First-principles data

Task: estimate the r2SCAN+rVV10 result for Cu2AlBS4 (I-4) (temperature: 100).
Answer: largest principal value of the r2SCAN BTE lattice thermal conductivity tensor at 100 K 39.19 W/mK, average LTC at 100 K excluding isotope scattering, from r2SCAN Boltzmann transport calculations 36.19 W/mK, r2SCAN BTE 4ph share of heat-carrying phonon scattering at T = 100 K 2.7 %, MFP below which phonons contribute 50% of κ_lat at 100 K (r²SCAN, BTE) 925.6 nm, κ_L along a at 100 K (BTE, r2SCAN) 33.42 W/mK and component of the lattice thermal conductivity tensor along b at 100 K (DFT-r2SCAN, BTE) 33.42 W/mK

Q: What does r2SCAN give for SnAg2Te2Se (Cmc21) (temperature: 100)?
A: The largest principal value of the r2SCAN BTE lattice thermal conductivity tensor at 100 K is 2.52 W/mK, the average LTC at 100 K excluding isotope scattering, from r2SCAN Boltzmann transport calculations is 2.28 W/mK, the r2SCAN BTE 4ph share of heat-carrying phonon scattering at T = 100 K is 17.6 %, the MFP below which phonons contribute 50% of κ_lat at 100 K (r²SCAN, BTE) is 201.0 nm, the κ_L along a at 100 K (BTE, r2SCAN) is 2.14 W/mK and the component of the lattice thermal conductivity tensor along b at 100 K (DFT-r2SCAN, BTE) is 2.12 W/mK.